First-principles data

When the gas-phase reaction WOF4(NHMe2) → WOF4 + HNMe2 is calculated with a collision-limit estimate on ωB97M(2)//PBE0-D3(BJ) (remark: not checked against measurements), the maximum possible log10 k∞ at 200 °C, k∞ in s⁻¹ is 4.7, the maximum possible log10 k∞ at 300 °C, k∞ in s⁻¹ is 7.1 and the maximum possible log10 k∞ at 400 °C, k∞ in s⁻¹ is 8.7.
We ran LAK on r2SCAN geometries on an O atom (bonded to 1 Ga and 2 Zn; 3.76 Å from the defect) at interstitial H (charge -1; as a hydroxyl; nearest metals Zn at 2.2 Å, Ga at 2.3 Å, Zn at 2.5 Å, Zn at 2.6 Å and Zn at 2.7 Å) in amorphous Ga-Zn-O with Ga:Zn = 1:5 (remark: such values missed their lab check; a learned potential made the glass; metals trap two of the electrons, and in HSE06 such forms are almost never as stable as charge +1; includes a lasting rearrangement of the glass) and found that its NQCC C_Q for ¹⁷O is 2.25 MHz.